Calculated properties

wurtzite mercury(II) sulfide(10-10), 7.4 Å film by GGA-PBE => surface formation energy 0.13 J/m²
C2CdGaSc (#115) by PBEsol0 => calculated band-gap energy 1.64 eV